DFT results

1. ZrAlN in P31m: MACE-MPA-0 (machine-learned potential) (remark: without LO-TO splitting) top zone-centre optical mode 387 1/cm
2. zinc blende aluminum nitride, +1.5% uniaxial strain along [111]: GGA-PBE unit-cell edge length a 4.419 Å, D<sub>calc</sub> 3.156 g/cm³, average nearest-neighbor distance 1.910 Å, min. Al–1NN distance 1.910 Å, largest Al–ligand distance in the first coordination shell 1.924 Å, ⟨ε<sub>⊥</sub>⟩ -0.202 %; vs lab value: unstrained AlN (P63mc): density 3.255 g/cm³ (ceramic, 98-99.8% purity); unstrained AlN (zincblende, F-43m): a = 4.38 Å (metastable polytype)